First-principles data

r²SCAN run on NpMnLi2S4 [P2/m] finished: theoretical minimum direct energy gap = 0.83 eV, theoretical Eg^SOC = 0.72 eV
r²SCAN run on Ru4Nb3Sc [Pmmm] finished: density of states at the Fermi energy = 0.84 per eV per atom